## HfO2 (hafnia) (Pmn21, No. 31)
r2SCAN meta-GGA results
low-frequency dielectric constant: 20.5
measured: HfO2 (phase not stated): static permittivity = 25 (gate dielectric)

## AgAsN2 (I-42d, No. 122)
r2SCAN meta-GGA results
maximum zone-centre vibrational frequency of the computational cell: 861.2 cm⁻¹

## ordered AgIn0.5Ga0.5 (P4/mmm, No. 123)
rVV10 results
remark: doubtful: it relaxed to a cell whose proportions differ from the given one's by over 8%
volume: 20.1 Å³/atom

## ordered TaIn0.5Al0.5 (I-4m2, No. 119)
r2SCAN meta-GGA results
volume: 18.1 Å³/atom

## Ba2YZrO6 (C2/m, No. 12)
DFT (PBEsol) results
a-axis length: 10.42 angstrom
length of lattice vector b: 6.012 angstrom
lattice parameter c: 6.069 angstrom
crystallographic density Dx: 5.897 g/cm^3
⟨dNN⟩: 2.218 angstrom
conventional unit cell angle β: 125.3 °

## TiAl5 (C2/m, No. 12)
r2SCAN meta-GGA results
crystallographic density Dx: 3.159 g/cm^3
⟨dNN⟩: 2.784 angstrom
a-axis length: 5.021 angstrom
length of lattice vector b: 8.489 angstrom
lattice parameter c: 4.838 angstrom
conventional unit cell angle β: 111.3 °

## A15 V3Sb
HSE06 hybrid DFT results
density of states N(E) averaged over approximately EF ± 0.2 eV: 0.299 states/eV per atom

## L10 NiFe (P4/mmm, No. 123), (110) plane strained biaxially by +1.5%
HSE06 hybrid DFT results
remark: doubtful: it relaxed to a cell whose proportions differ from the given one's by over 8%
calculated band gap Eg: 0.00 eV